NaCaMnH6 [F-43m]; r²SCAN+rVV10; formation energy per atom: -0.3 eV per atom
InZr$_{6}$N$_{4}$ [Cmcm]; r²SCAN; formation energy per atom: -1.5 eV per atom
SrCaMgSi2O7 [P21]; r²SCAN; formation energy per atom: -3.2 eV per atom
ordered Mg$_{0.0625}$Zn$_{0.9375}$O [Cm]; B3LYP; formation energy per atom: -1.8 eV per atom
Al7Ta16SbO48 [Fmmm]; r²SCAN; formation energy per atom: -3.0 eV per atom
α-BaCu$_{2}$Se$_{2}$; HSE06+D3; formation energy per atom: -1.1 eV per atom
CuCdAlTe$_{3}$ [I$\bar{4}$2d]; r²SCAN+rVV10; formation energy per atom: -0.4 eV per atom
MnIn$_{31}$Sn$_{16}$Se$_{16}$ [P2]; r²SCAN+rVV10; formation energy per atom: -0.3 eV per atom
SrCaP2 [P-62m]; HSE; formation energy per atom: -1.2 eV per atom
In$_{3}$AsS$_{3}$ [R3m]; r²SCAN; formation energy per atom: -0.6 eV per atom
SrLaMnSbO$_{6}$ [Pc]; r²SCAN+U; formation energy per atom: -2.7 eV per atom
MoRu$_{3}$P$_{2}$ [Pmc2$_{1}$]; r²SCAN; formation energy per atom: -0.5 eV per atom
AgVF$_{6}$ [C2/m]; r²SCAN; formation energy per atom: -2.5 eV per atom
Mn$_{4}$Co$_{8}$Ga$_{3}$Si [R$\bar{3}$m]; r²SCAN; formation energy per atom: -0.3 eV per atom
La$_{3}$Ni$_{4}$Si$_{4}$ [Immm]; r²SCAN; formation energy per atom: -0.8 eV per atom
NaPdH$_{2}$ [P4/mmm]; r²SCAN; formation energy per atom: -0.3 eV per atom
Ti4In3 [I4/mmm]; r²SCAN; formation energy per atom: -0.2 eV per atom
Cs2MgFe(CN)6 [Fm-3m]; r²SCAN+rVV10; formation energy per atom: -0.4 eV per atom
NiCuZn$_{2}$ [P4/mmm]; r²SCAN; formation energy per atom: -0.2 eV per atom
spinel zinc gallate [Fd$\bar{3}$m]; HSE; formation energy per atom: -1.9 eV per atom
Sc$_{5}$SbAs$_{2}$ [Pnma]; r²SCAN+rVV10; formation energy per atom: -1.1 eV per atom
LaNi$_{2}$AsO$_{6}$ [P1]; r²SCAN+U+rVV10; formation energy per atom: -1.9 eV per atom
Mn$_{3}$CoSi [P2$_{1}$3]; r²SCAN; formation energy per atom: -0.3 eV per atom
Ta3Al2N [P4132]; r²SCAN+rVV10; formation energy per atom: -0.7 eV per atom
Ba2In7Ge [P-4m2]; r²SCAN; formation energy per atom: -0.5 eV per atom
Bi$_{3}$HfGe$_{6}$O$_{18}$ [P1]; r²SCAN; formation energy per atom: -1.8 eV per atom
Eu$_{3}$Pt$_{13}$B$_{2}$ [P6/mmm]; r²SCAN+rVV10; formation energy per atom: -0.7 eV per atom
Hf$_{24}$Zr$_{8}$N [C2], no spin; r²SCAN; formation energy per atom: -0.1 eV per atom
Mn$_{9}$Co$_{8}$NiAl$_{18}$ [C2/m]; r²SCAN; formation energy per atom: -0.4 eV per atom
ErPt$_{2}$Cu [P4/mmm]; r²SCAN; formation energy per atom: -1.0 eV per atom
CuZnAuSiSe2S2 [P21]; r²SCAN; formation energy per atom: -0.5 eV per atom
GdCo2Ge2 [I4/mmm]; r²SCAN; formation energy per atom: -0.5 eV per atom